Simulation summary

1. trigonal germanium disulfide (P3221), (10-11) surface, 8.0 Å thick film: DFT-PBEsol EA 5.60 eV
2. orthorhombic germanium telluride (Pnma), (1 0 0) surface, 18.0 Å thick film: DFT-PBE EA 3.67 eV; vs measured: GeTe (R3m): electron affinity 4.2 eV (2e+20 carriers per cm³, from Al-Al2O3-GeTe junction, tunnelling)
3. trigonal AsIn3P2 (P3m1), (11-20) surface, 8.5 Å thick film: DFT-PBE EA 4.06 eV
4. Ge2SSe (Pmc21), sheet, 1 layer: DFT (LDA) EA 3.62 eV
5. rhombohedral ordered ZnSe0.5Te0.5 (R3m), (11-20) surface, 4.1 Å thick film: DFT (LDA) EA 3.16 eV
6. GaAlN2 (P3m1), (11-20) surface, 9.4 Å film: PBE+D3 EA 3.47 eV
7. monoclinic ordered PdTe0.5Se1.5 (P21), 2D slab, 1L: DFT (r2SCAN) (remark: doubtful) EA 3.93 eV
8. trigonal ordered Cd0.25Zn0.75O (P3m1), (11-20) surface, 8.4 Å thick film: r2SCAN+D3(BJ) EA 4.75 eV
9. cubic strontium hydride (Fm-3m), (1 1 1) surface, 6.8 Å thick film: DFT-PBEsol EA 2.35 eV
10. monoclinic ordered WS0.5Se1.5 (P2/m), 2D slab, 1L: HSE06@PBE (remark: doubtful) EA 3.04 eV
11. AlGaIn10Te12, 2D slab: DFT-PBEsol (remark: doubtful) EA 3.86 eV
12. rhombohedral I6PbSn (R3), 2D slab, 1L: optB88-vdW EA 5.62 eV
13. tetragonal niobium nitride (I41md), (1 1 0) surface, 17.5 Å thick film: r2SCAN+D3(BJ)-ATM EA 2.46 eV
14. tetragonal GaNaTe2 (I4/mcm), (1 0 1) surface, 13.0 Å thick film: DFT-PBEsol EA 4.13 eV
15. orthorhombic BrGe2N (Pmn21), 2D slab, 2 ML: DFT (r2SCAN) EA 4.49 eV
16. WMoS4 (Pmma), sheet, 1 layer: DFT (LDA) EA 4.28 eV
17. HfSSe (P2/m), sheet, 1 layer: DFT-PBEsol EA 5.24 eV
18. chromium dioxide, thin film exposing the (001) face, ≈7-Å-thick layer: DFT-PBE EA 6.44 eV
19. rhombohedral zinc silicon nitride (R3m), (11-20) surface, 9.3 Å thick film: DFT (LDA) EA 4.33 eV
20. orthorhombic ordered Si0.5Ge0.5 (Pmma), (0 0 1) surface, film thickness: 22.4 Å, termination: H: DFT-PBEsol EA 3.90 eV
21. HfZrO4 (Pmmn), (010) surface, 5.4 Å film: RPBE EA 2.12 eV
22. rutile tin dioxide (P42/mnm), (0 0 1) surface, 4.8 Å thick film: PBE0@PBE EA 5.22 eV; vs measured: SnO2 (P42/mnm): electron affinity 4.8 eV
23. AlBN2, 2D slab: DFT-PBEsol EA 1.50 eV
24. Rh2O3(II)-type indium oxide, (0 1 0) surface, 8.4 Å thick film: DFT-PBE EA 6.01 eV; vs measured: In2O3 (Ia-3): electron affinity 4.5 eV